Computed values

| compound | symmetry | case | functional | result |
|---|---|---|---|---|
| BeCu$_{2}$SiS$_{4}$ | I$\bar{4}$2m | - | HSE06 with spin-orbit coupling where it matters, over all directions | m$_{e}$* 0.58 m_0 |
| In$_{5}$As$_{3}$Se$_{3}$ | Pmm2 | - | HSE | theoretical minimum direct energy gap 0.87 eV; theoretical E$_{g}$ (with SOC) 0.85 eV |
| AlRh$_{2}$Ca$_{2}$ | C2/c | - | r²SCAN | net spin moment 0.00 Bohr magnetons per atom |
| (1$\bar{1}$2) Zr$_{3}$La$_{2}$CaSr$_{2}$O$_{12}$ surface | P1 | - | r²SCAN | surface energy γ 1.20 J/m^2 |
| dirubidium trisulfide (Rb$_{2}$S$_{3}$) | Cmc2$_{1}$ | (110) surface plane | r²SCAN+rVV10 | ionization potential 3.76 eV |
| Ba$_{3}$BO$_{3}$P | P6$_{3}$/mmc | - | HSE | theoretical band gap 2.22 eV |
| Y2GaS | Cmcm | - | Boltzmann equation in r²SCAN | off-diagonal fraction κ$_{OD}$/κ$_{L}$ at 300 K (BTE, r2SCAN) 1.20 %; ⟨Γ/ω⟩ (phonon BTE, r2SCAN, 300 K) 1.32 % |
| Sn$_{2}$HgCaP$_{4}$ | I$\bar{4}$ | - | r²SCAN+rVV10 | lattice contribution to the thermal conductivity along a at 300 K (Boltzmann transport, r2SCAN functional) 0.92 W m⁻¹ K⁻¹; κ$_{lat}$,b (300 K, BTE, r2SCAN) 0.92 W m⁻¹ K⁻¹; r2SCAN BTE lattice thermal conductivity along c at 300 K 0.71 W m⁻¹ K⁻¹; phonon MFP at 50% of cumulative κ$_{L}$ at 300 K from the Boltzmann transport equation with r2SCAN 3.7 nm; r2SCAN-BTE orientationally averaged lattice thermal conductivity at 300 K in the isotopically pure limit 0.85 W m⁻¹ K⁻¹; four-phonon contribution to the total scattering rate of heat-carrying phonons at 300 K (BTE, r2SCAN) 22.5 % |